Calculated properties

Q: What does r²SCAN+rVV10 give for an O atom (bonded to C, and to La of the surface; accepting an H bond from O) of intact adsorbed hexafluoroacetylacetone (enol) on pristine hexagonal La₂O₃(0001) (coverage 0.83 × 10¹⁴ cm⁻²)?
A: The internuclear distance of the oxygen-carbon bond is 1.29 Å, the O(adsorbate)-La(surface) bond distance is 2.55 Å, the accepted H-bond length (H···acceptor, O donor) is 1.66 Å and the height h above the top non-H atom of the adsorbate-free slab is 1.8 Å.

Task: estimate the r²SCAN result for a defect pair of Si-site Be and an O interstitial defect in 4H-carborundum [P6₃mc] (4H polytype, charge state -1, point group Cs).
Answer: bond length r(O–C) in the defect centre 1.362 Å, bond length r(Be–O) in the defect centre 1.774 Å and net μ_spin 1 μ_B

Q: What does r²SCAN+rVV10 give for an O atom (in C4O4W; bonded to C; one of 4 alike) of the adsorbed product of the step W(CO)5* → W(CO)4* + CO* (earlier: W(CO)6 dissociates at its bond to CO) on bare (111)-oriented aluminum surface (coverage 0.91 × 10¹⁴ cm⁻²) (remark: the product may have lower forms)?
A: The internuclear distance of the oxygen-carbon bond is 1.15 Å and the height h above the top non-H atom of the adsorbate-free slab is 4.1 Å.

Task: estimate the r²SCAN+rVV10 result for an O atom (in C6H5CoO; bonded to C) of the adsorbed product of the step CoCp(CO)2 → Co(C5H5)(CO)* + CO* on bare (111)-oriented palladium surface (coverage 0.95 × 10¹⁴ cm⁻²) (remark: may be in another magnetic state; the product may have lower forms).
Answer: internuclear distance of the oxygen-carbon bond 1.18 Å and height h above the top non-H atom of the adsorbate-free slab 2.6 Å